Simulation summary

Calculations on ZnPdLa2As2O2 (P-4m2) with WC yield an average DOS within approximately ±0.2 eV of the Fermi level of 0.442 states/eV per atom.

Calculations on ScSb (Pm-3m) with MS-PBEl yield an average DOS within approximately ±0.2 eV of the Fermi level of 1.187 states/eV per atom.

Calculations on Ti2FeIr (P4/mmm) with r2SCAN+SOC yield an average DOS within approximately ±0.2 eV of the Fermi level of 0.502 states/eV per atom, a largest on-site spin moment of 1.592 μB and a maximum magnitude of the site-projected orbital moment of 0.020 μB.

Calculations on Ba2TcO4 (I4/mmm) with TM yield an average DOS within approximately ±0.2 eV of the Fermi level of 0.384 states/eV per atom.

Calculations on the niobium hafnium boride NbHfB2 (Amm2) (lattice parameters set to NbMoB2 values) with SCAN yield an average DOS within approximately ±0.2 eV of the Fermi level of 0.325 states/eV per atom and an average Fermi velocity of 5.486 10⁵ m/s.

Calculations on germanium carbide (P3m1) with TPSS yield an average DOS within approximately ±0.2 eV of the Fermi level of 0.190 states/eV per atom.

With GGA-PBEsol, we obtain for the Co-Pd-Zn compound CoPd2Zn (P4mm) ((001) biaxial strain, ε = +1.5%) an average DOS within approximately ±0.2 eV of the Fermi level of 0.814 states/eV per atom, an average Fermi velocity of 2.950 10⁵ m/s, a spin polarization ratio near the Fermi energy of -54.65 %, a largest on-site spin moment of 1.599 μB, a MAE per atom (> 0 for easy axis) of 0.109 meV/atom and a uniaxial magnetocrystalline anisotropy constant Ku (positive for easy axis) of 1.325 MJ/m³.

With HSE, we obtain for CdPt5Pd2 (I4/mmm) (+5.4% shear strain between [001] and [100]) an average DOS within approximately ±0.2 eV of the Fermi level of 0.620 states/eV per atom and a shearing stress (τ) of 3.974 GPa.